We ran r²SCAN+rVV10 on V_O near the a-HfO2/1L-WS2 interface (in the amorphous HfO2, 1.1 Å away from interface 1) (remark: one site in one model; shallow levels aren't counted; the defect moves or rebonds away from this site; a lower structure may be missing) and found that its stable charge across the gap of monolayer WS2 is 2 e.
We ran harmonic transition-state theory on r²SCAN+rVV10//rev-vdW-DF2 on the reaction Ru(EtCp)(dmpd)* → Ru(dmpd)* + (EtCp)* on Ru(10-15) precovered with 5.9 NH per nm² (1.69 nm² cell, dmpd: 2,4-dimethylpentadienyl) (remark: the same calculation in rev-vdW-DF2 missed its lab check on clean surfaces' barriers; the barrier may be far too high, as the path may not begin at the reactant's lowest pose; the saddle has no imaginary mode on a rigid slab; the layer rearranges into a higher form than its reference, and a lower one may exist; the search may have missed a lower arrangement of the layer; may be too fast, as any rise to the separated fragments isn't counted) and found that its log10 of the reaction probability per collision from the gas (300 °C, if the layer doesn't block it) is 0.0.
We ran r2SCAN meta-GGA on Re migration by the vacancy mechanism in RuSi [Pm-3m] (on Si's site, paired with a vacancy of Si) (remark: not checked against measurements; activation energies built on it missed their lab check) and found that its migration barrier (in all three dimensions) is 2.49 eV and its top of the highest hop in which the guest moves (above the lowest guest-vacancy pair) is 2.49 eV.
When a Br atom (bonded to 2 Hf of the surface) of reacted SiBr4 (split into Br3Si (on Hf and O) and Br (on Hf)) on bare (-111) surface of monoclinic HfO2 (0.76 nm⁻² coverage) is calculated with r²SCAN on r²SCAN+rVV10 geometries (remark: other products may be lower), the Bader charge of Br (ground state) is -0.68 e, the Bader charge of Br (with the core hole, counting its charge) is 0.05 e and the adsorbate's gain of Bader electrons with the core hole (which overstates the charge transfer) is 0.23.